First-principles data

Within r²SCAN, averaged at 300 K, BaPbSnO3 (P21/m) is found to have an average hole effective mass of 0.31 mₑ.

V3MoP4 (P63/mmc) was studied in r²SCAN, where its formation energy per atom equals -0.87 eV/atom.

Within rev-vdW-DF2, GaTeI (Pna2_1) is found to have a density ρ of 4.96 g cm⁻³. In experiments on GaTeI (phase not stated), the density is 4.75 g/cm³.

YCoC (P4_2/mmc) was studied in r²SCAN, where its largest atom-resolved magnetic moment equals 1.30 μB and its absolute value of the spin polarization at EF equals 0.0 %.

Within r²SCAN+D4, La2SiCl2 (R-3m) is found to have a static dielectric constant κ of 28.5.

LiCu2Al (Fm-3m) was studied in phonons alone in r²SCAN, at 300 K, where its electronic mean free path ℓ at room temperature calculated with r²SCAN equals 18.9 nm.

Mn2RuPt (P4/mmm) was studied in GGA-PBE, where its largest atom-resolved magnetic moment equals 2.94 μB, its μ_0M_s equals 0.00 T, its absolute value of the spin polarization at EF equals 0.0 % and its lowest energy among non-FM spin configurations, referenced to FM equals -295 meV per magnetic atom.

Within r²SCAN with independent particles and HSE06's gap, at long wavelengths, Ba2CaMoO6 (Fm-3m) is found to have a static birefringence Δn (IPA) of 0.000 and a long-wavelength refractive index (IPA) of 2.14.

SnSe (Pmn2_1) was studied in r²SCAN, where its conduction-band effective mass equals 0.30 mₑ.

LiMgAs (F-43m) (start: r²SCAN) was studied in GW (G₀W₀@r²SCAN), where its calculated VBM–CBM gap equals 2.54 eV.

Within r²SCAN, MgNi2H3 (I4/mmm) is found to have a magnetization M of 0.00 μ_B/atom.

half-Heusler TiNiSi (temperature: 300) was studied in Boltzmann equation in PET-MAD, on a structure that the potential relaxed and DFT didn't, where its fractional contribution of the wave-like channel to κph at room temperature from the BTE using a machine-learning potential (MLP) equals 0.0 %, its MLIP-BTE ratio of four-phonon to total scattering for heat-conducting modes at room temperature equals 3 % and its phonon MFP at 50% of cumulative κL at room temperature from the Boltzmann transport equation with an MLIP equals 52.4 nm.

Within r²SCAN, Li3Ca4RhN4 (Cmmm) is found to have a density ρ of 3.02 g cm⁻³, a ΔE vs. competing phases of 7 meV atom⁻¹, a cohesive energy Ec of 3.89 eV/atom and a N(EF) of 0.09 per eV per atom.

Within r²SCAN, of the electrons alone, at long wavelengths, hexagonal LaCl3 is found to have a n_max − n_min of 0.077 and a refractive index of 1.898. Experiment gives it a refractive index of 1.9 (at 335 nm, at emission peak wavelength).

SmTeF (P4/nmm) was studied in r²SCAN+rVV10, where its B0 equals 81 GPa.

CsZr3Bi3Te (R-3m) was studied in r²SCAN, where its ωp,mid/ωp,min equals 7.7.